Calculated properties

Calculations on one Pt adatom on H-terminated Ru(0001) with H in every fcc hollow with r2SCAN+rVV10 (remark: this method missed its lab check on barriers; a lower route may have been missed; a lower site may have been missed; the adatom is metastable, as it's lower once it enters or rearranges the surface) yield an activation energy for adatom hopping along the easiest direction of 0.005 eV.
Calculations on a single Rh adatom on diamond(111), with one H on each top C atom with GGA-PBEsol (remark: the same calculation in r2SCAN+rVV10 missed its lab check on barriers; it has partly or wholly broken a bond of the surface) yield an activation energy for adatom hopping along the easiest direction of 1.087 eV.
With RPBE, we obtain for a single Al adatom on W(110) (remark: the same calculation in r2SCAN+rVV10 missed its lab check on barriers) an activation energy for adatom hopping along the easiest direction of 0.525 eV.
Calculations on a single Mo adatom on bare WC(0001), ending in W with r2SCAN+rVV10 (remark: this method missed its lab check on barriers) yield an activation energy for adatom hopping along the easiest direction of 0.409 eV.
With r2SCAN+rVV10, we obtain for a single Ta adatom on bare TiN(100) (remark: this method missed its lab check on barriers; the program warned about an electronic state) an activation energy for adatom hopping along the easiest direction of 0.478 eV.
With r2SCAN+rVV10, we obtain for a single Ru adatom on Zn(0001) (remark: this method missed its lab check on barriers; the adatom is partly embedded, or the surface buckles under it) an activation energy for adatom hopping along the easiest direction of 0.676 eV.
Calculations on a single Mo adatom on one layer of pseudomorphic Cu on Rh(111) with r2SCAN+rVV10 (remark: not checked against measurements; the adatom is metastable, as it's lower once it enters or rearranges the surface; it may sink or react before it hops; it's partly embedded in the top layer; the slab's magnetism may be an artefact; the added element's arrangement is assumed) yield an activation energy for adatom hopping along the easiest direction of 0.605 eV.
With GGA-PBEsol, we obtain for a single Cu adatom on 4H-SiC(0001), with one H on each top Si atom (remark: the same calculation in r2SCAN+rVV10 missed its lab check on barriers) an activation energy for adatom hopping along the easiest direction of 0.321 eV.
With GGA-PBEsol, we obtain for an isolated Cr adatom on Ir(111) (remark: the same calculation in r2SCAN+rVV10 missed its lab check on barriers) an activation energy for adatom hopping along the easiest direction of 0.252 eV.
With GGA-PBEsol, we obtain for O/β-Si3N4(0001) (single adatom, clean surface) (remark: the same calculation in r2SCAN+rVV10 missed its lab check on barriers; the surface is metastable, as it has a lower form) an activation energy for adatom hopping along the easiest direction of 1.426 eV.
Calculations on Cu adatom on Cu(100), 1.5% biaxial compression with r2SCAN+rVV10 (remark: not checked against measurements) yield an activation energy for adatom hopping along the easiest direction of 0.578 eV and an exchange diffusion barrier with a surface atom of 1.070 eV.
Calculations on a single Zr adatom on Ni(111) with r2SCAN+rVV10 (remark: this method missed its lab check on barriers) yield an activation energy for adatom hopping along the easiest direction of 0.118 eV.
Calculations on a single Ag adatom on Ag(111) under 1.5% of biaxial compression with r2SCAN+rVV10 (remark: not checked against measurements) yield an activation energy for adatom hopping along the easiest direction of 0.054 eV.
Calculations on a single Ni adatom on monolayer MoS2 with rev-vdW-DF2 (remark: the same calculation in r2SCAN+rVV10 missed its lab check on barriers) yield an activation energy for adatom hopping along the easiest direction of 0.829 eV.
Calculations on a single Mg adatom on uncoated MgO(100) with r2SCAN+rVV10 (remark: this method missed its lab check on barriers) yield an activation energy for adatom hopping along the easiest direction of 0.305 eV.
Calculations on a single Co adatom on the Mo_0.75Al_0.25 top layer of Mo(110) with GGA-PBEsol (remark: not checked against measurements; functionals disagree on its spin; the added element's arrangement is assumed) yield an activation energy for adatom hopping along the easiest direction of 0.813 eV.
Calculations on a single Cu adatom on one layer of pseudomorphic Nb on Ta(110) with RPBE (remark: not checked against measurements; the added element's arrangement is assumed) yield an activation energy for adatom hopping along the easiest direction of 0.243 eV.
Calculations on an isolated Mo adatom on Co(10-10) with RPBE (remark: the same calculation in r2SCAN+rVV10 missed its lab check on barriers; the saddle is unconfirmed; functionals disagree on its spin) yield an activation energy for adatom hopping along the easiest direction of 0.246 eV.
With RPBE, we obtain for a single Ir adatom on Ti(0001) under 3% of biaxial tension (remark: not checked against measurements) an activation energy for adatom hopping along the easiest direction of 0.273 eV and an exchange diffusion barrier with a surface atom of 1.288 eV.
With rev-vdW-DF2, we obtain for a single Mo adatom on one-layer MoTe2 (remark: the same calculation in r2SCAN+rVV10 missed its lab check on barriers; the adatom is metastable, as it's lower once it enters or rearranges the surface; assumes that the spin changes freely along the path; functionals disagree on its spin) an activation energy for adatom hopping along the easiest direction of 0.274 eV.